PBEsol predicts that Ga₂AlP₃ [I4̄m2, No. 119] (under biaxial strain of +1.5% in the (001) plane, other dimensions fixed) has a mean distance to the nearest neighbour of 2.382 Å, a shortest distance from Ga to its first shell of neighbours of 2.380 Å and a longest distance from Ga to its first shell of neighbours of 2.383 Å.
PBE predicts that In2GaAlAs4 [Pmm2] (+3.6% shear strain between [100] and [001]) has a mean distance to the nearest neighbour of 2.532 Å, a shortest distance from Ga to its first shell of neighbours of 2.503 Å and a longest distance from Ga to its first shell of neighbours of 2.544 Å.
PBEsol gives LaB₂ [P6/mmm, No. 191] (under biaxial strain of +3% in the (112̄0) plane, other dimensions fixed) a mean distance to the nearest neighbour of 2.221 Å, a shortest distance from B to its first shell of neighbours of 1.875 Å and a longest distance from B to its first shell of neighbours of 2.041 Å.
PBEsol gives layered LiCoO2 [R-3m] (-1.5% biaxial strain in the (11-20) plane, other dimensions held) a mean distance to the nearest neighbour of 1.928 Å, a shortest distance from Co to its first shell of neighbours of 1.892 Å and a longest distance from Co to its first shell of neighbours of 1.901 Å.
PBEsol gives Ge₃TiO₈ [Immm, No. 71] (with the lattice vectors of Ge₃SiO₈) a mean distance to the nearest neighbour of 1.856 Å and a mean distance from the Ti site to its 6 nearest neighbours of 1.899 Å.
PBEsol gives a freestanding sheet of TaSnTe₄ (biaxially strained in plane by +2%) a mean distance to the nearest neighbour of 2.813 Å, a height between the outermost atoms of 3.402 Å, a shortest distance from Sn to its first shell of neighbours of 2.981 Å and a longest distance from Sn to its first shell of neighbours of 3.043 Å.
PBEsol gives a freestanding sheet of VS₂ (uniaxial strain ε_xx = +1.5%, x ∥ shortest lattice vector) a mean distance to the nearest neighbour of 2.337 Å, a height between the outermost atoms of 2.964 Å, a shortest distance from V to its first shell of neighbours of 2.337 Å, a longest distance from V to its first shell of neighbours of 2.348 Å and a transverse strain in the plane of -0.426 %.
PBEsol predicts that GaAl₂N₃ [P3m1, No. 156] (with the lattice vectors of ScAl₂N₃) has a mean distance to the nearest neighbour of 1.957 Å and a mean distance from the Ga site to its 4 nearest neighbours of 1.991 Å.
PBE predicts that a sheet of MoSeTe (+1.5% biaxial strain in its plane) has a mean distance to the nearest neighbour of 2.622 Å, a height between the outermost atoms of 3.442 Å, a shortest distance from Te to its first shell of neighbours of 2.727 Å and a longest distance from Te to its first shell of neighbours of 2.727 Å.
PBE gives nitratine (NaNO₃) (under biaxial strain of -3% in the (0001) plane, other dimensions fixed) a mean distance to the nearest neighbour of 1.487 Å, a shortest distance from N to its first shell of neighbours of 1.265 Å and a longest distance from N to its first shell of neighbours of 1.265 Å.
PBE predicts that InGaAl2N4 [I-42m] (+6.75% shear strain between [100] and [001]) has a mean distance to the nearest neighbour of 1.942 Å, a shortest distance from Ga to its first shell of neighbours of 1.950 Å and a longest distance from Ga to its first shell of neighbours of 1.998 Å.
PBEsol gives In2PAs [I-42d] (+2.4% biaxial strain in the (100) plane, other dimensions held) a mean distance to the nearest neighbour of 2.613 Å, a shortest distance from P to its first shell of neighbours of 2.593 Å and a longest distance from P to its first shell of neighbours of 2.594 Å.
PBEsol predicts that Pt₃Zn₃Sn₂ [Pm, No. 6] (+1.2% [010]/[100] shear strain) has a mean distance to the nearest neighbour of 2.622 Å, a shortest distance from Pt to its first shell of neighbours of 2.545 Å and a longest distance from Pt to its first shell of neighbours of 3.224 Å.
PBEsol gives CaSeO4 [P6222] (on the lattice of CaSO4) a mean distance to the nearest neighbour of 1.744 Å and a mean distance from the Se site to its 4 nearest neighbours of 1.635 Å.
PBEsol gives TaMo [Pm-3m] (+1.8% shear strain between [001] and [110]) a mean distance to the nearest neighbour of 2.745 Å, a shortest distance from Mo to its first shell of neighbours of 2.745 Å and a longest distance from Mo to its first shell of neighbours of 2.792 Å.
PBE predicts that Hf₈O₁₃ [R3̄, No. 148] (with the lattice vectors of Ti₈O₁₃) has a mean distance to the nearest neighbour of 1.970 Å and a mean distance from the Hf site to its first shell of neighbours of 2.049 Å.
rVV10 gives SnPtSe₄ [P3̄m1, No. 164] (under biaxial strain of +1.5% in the (0001) plane, other dimensions fixed) a mean distance to the nearest neighbour of 2.698 Å, a shortest distance from Sn to its first shell of neighbours of 2.794 Å and a longest distance from Sn to its first shell of neighbours of 2.794 Å.
PBEsol gives CoFe [P4/mmm, No. 123] (with the lattice vectors of CoPt) a mean distance to the nearest neighbour of 2.629 Å and a mean distance from the Fe site to its 12 nearest neighbours of 2.639 Å.
rev-vdW-DF2 predicts that Ge₃Ga₂Te₆ [R3m, No. 160] (under biaxial strain of +2% in the (0001) plane, other dimensions fixed) has a mean distance to the nearest neighbour of 2.846 Å, a shortest distance from Te to its first shell of neighbours of 2.824 Å and a longest distance from Te to its first shell of neighbours of 3.016 Å.
r2SCAN gives Ag₁₁CuSn₄ [Fmm2, No. 42] (under biaxial strain of +3% in the (010) plane, other dimensions fixed) a mean distance to the nearest neighbour of 2.941 Å, a shortest distance from Ag to its first shell of neighbours of 2.891 Å and a longest distance from Ag to its first shell of neighbours of 3.193 Å.
PBEsol gives Cu₂ScAlO₄ [P6̄m2, No. 187] (under biaxial strain of +3% in the (112̄0) plane, other dimensions fixed) a mean distance to the nearest neighbour of 1.927 Å, a shortest distance from Sc to its first shell of neighbours of 2.094 Å and a longest distance from Sc to its first shell of neighbours of 2.110 Å.
PBE gives Ni₄HCl [P1̄, No. 2] (with the lattice vectors of V₄HCl) a mean distance to the nearest neighbour of 2.063 Å and a mean distance from the Ni site to its first shell of neighbours of 2.487 Å.
PBE predicts that Sn₂Si₄C₅Ge [P3m1, No. 156] (under biaxial strain of +3% in the (0001) plane, other dimensions fixed) has a mean distance to the nearest neighbour of 2.009 Å, a shortest distance from Si to its first shell of neighbours of 1.902 Å and a longest distance from Si to its first shell of neighbours of 2.094 Å.
PBEsol predicts that Mg₂NCl [R3̄m, No. 166] (+4.5% [112̄0]/[11̄00] shear strain) has a mean distance to the nearest neighbour of 2.260 Å, a shortest distance from Mg to its first shell of neighbours of 2.112 Å and a longest distance from Mg to its first shell of neighbours of 2.182 Å.